Computed values

Sc2SSe2 (Immm, #71)
functional: TASK
hole mass (harmonic mean over directions): 0.376 m_e